DFT results

compound  symmetry  theory  result
Ba4 O1 P3 Rb1  I4/mcm, No. 140  r²SCAN+rVV10  calculated band gap 1.33 eV
Ag1 Ca1 S3 Sc1  Cmcm, No. 63  r²SCAN  field gradient Vzz (Sc) 2.82 ×10²¹ V/m²; field gradient's asymmetry (Sc) 0.05; quadrupole coupling size (Sc) 15.0 MHz; highest NQR line (Sc) 3.22 MHz
In1 Li1 O8 W2  C2/c, No. 15  r²SCAN  elastic constant (C11) 168 GPa; elastic constant (C12) 57.6 GPa; elastic constant (C13) 70.0 GPa; elastic constant (C22) 141 GPa; elastic constant (C23) 69.4 GPa; elastic constant (C33) 232 GPa
Cu1 Ni9 Rh2  P4/mmm, No. 123  r²SCAN  calculated band gap 0.00 eV